According to LDA, full-Heusler Co2FeGe has a mean Fermi velocity of 2.145 10⁵ m/s and a largest spin moment on one atom of 2.632 μB.
According to RPBE, FeCoPtNi (#47) ([010] axis strained uniaxially by -1.5%) (remark: doubtful) has a mean Fermi velocity of 3.822 10⁵ m/s.
At the PBEsol level, Ge2Si (I4/mmm) shows a mean Fermi velocity of 11.18 10⁵ m/s.
According to PBE+D3(BJ), Li2InSb (#123) (ε_biax = +1.6% in the (001) plane) (remark: doubtful) has a mean Fermi velocity of 9.600 10⁵ m/s.